Computed values

Task: estimate the scalar-relativistic r2SCAN result for the Fe–Ir pair (neutral atoms, isolated) (lowest electronic state found, spin-unrestricted).
Answer: difference between the numbers of majority- and minority-spin electrons at 0.7 Å 3, difference between the numbers of majority- and minority-spin electrons at 0.8 Å 3, difference between the numbers of majority- and minority-spin electrons at 0.9 Å 3, difference between the numbers of majority- and minority-spin electrons at 1 Å 3, difference between the numbers of majority- and minority-spin electrons at 1.1 Å 1 and difference between the numbers of majority- and minority-spin electrons at 1.2 Å 1

Task: estimate the LDA result for wurtzite GaN with Be on 18.8% of the cation sites and compensating vacancies on 6.25% of the N sites (stress-free, one quasi-random Ga39Be9N45 cell) (remark: not checked against measurements).
Answer: static relative permittivity ε_r normal to c at constant strain 9.38 and ε_zz (static, z ∥ c) at constant strain 10.57

Task: estimate the harmonic transition-state theory on optB88-vdW//rev-vdW-DF2 result for the reaction MoO(NH2)Cl2* → MoO(NH)Cl2* + H* on Mo/N-terminated β-Mo2N(001) (remark: the same calculation in rev-vdW-DF2 missed its lab check on barriers).
Answer: log10 k_f(200 °C) in s⁻¹ 0.0, log10 k_f(300 °C) in s⁻¹ 2.4, log10 k_f(400 °C) in s⁻¹ 4.0 and log10 of the backward rate constant in site⁻¹ s⁻¹ at 300 °C and unit coverages 2.0

Q: What does RPBE + a Boltzmann size-effect model give for cuprostibite (Cu2Sb) (averaged over orientations, single crystal with fully diffuse surfaces) (remark: not checked against measurements; its bulk resistivity comes from a calculation that missed its lab check)?
A: The resistivity of a 5 nm wide square wire at 295 K is 34.7 uOhm cm, the resistivity of a 10 nm wide square wire at 295 K is 23.3 uOhm cm, the resistivity of a 20 nm wide square wire at 295 K is 17.5 uOhm cm and the resistivity of a 50 nm wide square wire at 295 K is 14.2 uOhm cm.

Task: estimate the r2SCAN+rVV10 result for the band of the bend of OH bonded to Si (mixed with the Si-O stretch of OH bonded to Si; the lower in wavenumber of 2 such; one mode per cell) at the reacting site before the step O-H* + HfBr4 → O-HfBr3* + HBr on α-cristobalite SiO2(101) surface with 4.9 single silanol groups per nm² (1.6 nm² cell).
Answer: share of the assigned vibration in the band 71 %

Q: What does r2SCAN on HSE06 geometries give for C_N–Al_Si in beta-Si3N4 (charge +1, spin 1/2, on the N site with 3 Si at a mean 1.73 Å, about C1 symmetry, nucleus: Al with 3 N at 1.78 to 1.79 Å and 1 C at 2.26 Å, part of the defect, 2.26 Å from the atom with the most spin)?
A: The e²qQ/h of ²⁷Al is 21.1 MHz and the Voronoi atomic spin population ρ is 0.060 electrons.

Task: estimate the DD-PBE0 on HSE06 geometries result for N_O in anatase TiO2 (charge +2, spin 1/2, about Cs symmetry, nucleus: N with 1 O at 1.37 Å and 3 Ti at 1.97 to 2.69 Å, part of the defect and with the most spin) (remark: this charge is never the stable one).
Answer: isotropic part of the nitrogen-14 hyperfine tensor 24.4 MHz, ¹⁴N anisotropic hyperfine constant b (A∥ = a + 2b) 36.8 MHz and Voronoi atomic spin population ρ 0.698 electrons

Q: What does r2SCAN+rVV10//rev-vdW-DF2 give for the elementary step SiCH3* + * → CH3* + Si* on Cu(111) (remark: the same calculation in rev-vdW-DF2 missed its lab check)?
A: The energy barrier for the surface reaction from the adsorbed initial state is 1.64 eV.

Task: estimate the ωB97M-V/SMD//B3LYP-D4 with 12 explicit outer waters result for the aqueous equilibrium [Ag(C2H3N3)(H2O)2]⁺ ⇌ [Ag(C2H2N3)(H2O)] + H2O + H⁺ (ligand, in any protonation state: 1,2,4-triazole) (remark: this method missed its lab check; the method's mean absolute error on like measurements is 1.6 log units).
Answer: acidity constant pK_a at 25 °C 5.4 and standard free energy of reaction (ΔG°_r, 25 °C) 31.0 kJ/mol

Q: What does r2SCAN give for H_i in cassiterite (SnO2) (charge +1, Cs symmetry, atom: the defect's H, with 1 O as neighbours)?
A: The ω_E (stiffest axis, all other atoms clamped) is 3260 cm-1, the middle principal Einstein frequency of the atom with the rest of the lattice held fixed is 1151 cm-1 and the lowest principal Einstein frequency of the atom with the rest of the lattice held fixed is 823 cm-1.

Q: What does B2GP-PLYP-D3(BJ)//ωB97X-D3(BJ) give for the gas-phase dissociative electron attachment e⁻ + Mo(NtBu)2(NMe2) → Mo(NtBu)2⁻ + NMe2 (remark: not checked against measurements)?
A: The thermodynamic threshold energy at 0 K is 2.73 eV.

Q: What does scalar-relativistic LDA give for the Na–Sr pair (neutral atoms, isolated) (lowest electronic state found, relative to the separate atoms) (remark: not checked against measurements)?
A: The interaction energy at a separation of 0.2 Å is 7981.9 eV, the interaction energy at a separation of 0.25 Å is 5001.6 eV, the interaction energy at a separation of 0.3 Å is 3270.0 eV, the interaction energy at a separation of 0.35 Å is 2227.4 eV, the interaction energy at a separation of 0.4 Å is 1579.5 eV and the interaction energy at a separation of 0.45 Å is 1160.8 eV.

Task: estimate the ωB97M-V/SMD//B3LYP-D4 with no outer waters result for the ligand exchange [Ca(H2O)9]²⁺ + C6H4O2²⁻ ⇄ [Ca(C6H4O2)(H2O)6]⁰ + 3 H2O in aqueous medium (ligand, in any protonation state: catecholate) (remark: this method missed its lab check; the method's mean absolute error on like measurements is 8.1 log units).
Answer: log10 of the stability constant at 25 °C 16.4 and standard free energy of reaction (ΔG°_r, 25 °C) -93.8 kJ/mol

Task: estimate the ωB97X-D3(BJ) result for gaseous POF⁺ (doublet, cation of: fluorooxophosphorus).
Answer: Hirshfeld charge q(P) 0.97 e, Hirshfeld charge q(O) -0.04 e, Hirshfeld charge q(F) 0.06 e, Hirshfeld spin density on P 0.48, Hirshfeld spin density on O 0.41 and Hirshfeld spin density on F 0.11

Task: estimate the r2SCAN-D4/SMD//B3LYP-D4 result for the aqueous cleavage of the Si-N bond of Si(NH2)3-N(SiH3)2 (a cluster model of silicon nitride) by water (helped by NH4⁺) (3 further explicit waters, etchant at 1 mol/L, associative path) (remark: this method missed its lab check).
Answer: Gibbs energy of the seventh transition state relative to the separated reactants (Si-N breaks, 25 °C) 11.0 kJ/mol and product-complex free energy at 25 °C, referenced to the free reactants -73.6 kJ/mol

Task: estimate the r2SCAN+rVV10 result for a cluster of 3 Mn atoms on a WS2 monolayer (lowest form found, unreacted with the surface) (remark: this method missed its lab check).
Answer: energy per atom to break the cluster up completely into isolated adatoms on the surface 0.75 eV and average binding energy per atom of the supported cluster, free-atom reference (positive = bound) 1.40 eV

Task: estimate the PBE0-D3(BJ)//ωB97X-D3(BJ) result for the gas-phase dissociative ionization e⁻ + HfI(NMe2) → Hf(NMe2)⁺ + I + 2 e⁻ (remark: not checked against measurements).
Answer: thermodynamic threshold energy at 0 K 9.62 eV

Q: What does BEEF-vdW on rev-vdW-DF2 geometries give for an ordered monolayer of the carboxylic acid C19H38O2 (R-COOH → RCOO* + ½ H2, R = octadecyl) on bare (110)-oriented tantalum surface (3.72 molecules per nm², 2 per cell) (remark: this kind of calculation missed its lab check; such changes were mostly too negative; a carboxylate has bent over, and binds through its carbon too)?
A: The work-function modification Δϕ due to the coating is -1.71 eV.

Task: estimate the transition-state theory on HSE06-D3(BJ)//r2SCAN+rVV10 result for the reaction O-H* + AlMe3 → O-AlMe2* + CH4 (AlMe3 = trimethylaluminium) at a full inhibitor layer of bis(dimethylamino)dimethylsilane (bound by SiMe2(NMe2)2 + H* → SiC4H12N* + C2H7N; 1.8 per nm²) on amorphous Al2O3 with 7.2 OH/nm² (1.11 nm² cell, gas at 10 Pa) (remark: not checked against measurements; one patch of a glass that a learned potential made; the slab has a lower form; with estimated vibrations).
Answer: Arrhenius activation energy of the reaction from the adsorbed state at 250 °C 1.13 eV, lg(k/s⁻¹) for the reaction starting from the adsorbed state, 250 °C 2.3, log10 of the reverse rate constant in s⁻¹ at 250 °C -7.3, E_a for desorption of the gaseous product (Arrhenius, 250 °C) 0.09 eV, log10(k_des/s⁻¹) of the gaseous product at 250 °C 12.3 and log10 of the fraction of impinging molecules that react at 250 °C -1.6

Q: What does ωB97X-D3(BJ) give for gas-phase silyl group transfer between SiCl(CH3)3 and Si2H6 producing CH3Si(CH3)2SiH3 and SiH3Cl?
A: The S(products) − S(reactants) at 298 K and 1 bar is 6.2 J/(mol K) and the vibrational zero-point term in Δ_rH is 1.1 kJ/mol.

Q: What does r2SCAN+rVV10 give for the etch step F2(g) → F (on a further H) + F (on the site's own Si), with the surface's Si-Si (the named bond) and Si-H parted, which frees HF (the first reaction of F2 near the Si-Si back bond of (*Si)(*SiH)2SiF) on H-Si(110) surface with each top Si atom singly terminated (1.25 nm² cell)?
A: The Δμ_⊥ per cell (initial surface → adsorbed products, outward positive) is -0.14 e Å.

Q: What does transition-state theory with Eckart tunneling on r2SCAN-D4//ωB97X-D3(BJ) give for the gas-phase reaction MoF6 + HI → MoF5I + HF (remark: the same calculation in ωB97M-V missed its lab check on rates)?
A: The log10 k at 100 °C (high-pressure limit, k in cm³ molecule⁻¹ s⁻¹) is -25.3, the log10 k at 200 °C (high-pressure limit, k in cm³ molecule⁻¹ s⁻¹) is -22.7, the log10 k at 300 °C (high-pressure limit, k in cm³ molecule⁻¹ s⁻¹) is -20.9 and the log10 k at 400 °C (high-pressure limit, k in cm³ molecule⁻¹ s⁻¹) is -19.6.

Task: estimate the ωB97X-D3(BJ) result for gaseous Rh(CO)(PF3) (name: carbonyl(trifluorophosphine)rhodium).
Answer: Hirshfeld charge q(Rh) 0.13 e, charge on the carbonyl ligand from Hirshfeld population analysis -0.09 e, PF3 ligand charge (Hirshfeld) -0.04 e, Hirshfeld spin density on Rh 0.74, Hirshfeld spin on the bound CO 0.12 and Hirshfeld spin population on the trifluorophosphine ligand 0.13

Q: What does PBE0-D3(BJ)//ωB97X-D3(BJ) give for gaseous Ru(C6H6)2 (name: bis(benzene)ruthenium) (remark: not checked against measurements; the ion is at best metastable)?
A: The vertical detachment energy of the rearranged anion is 1.03 eV.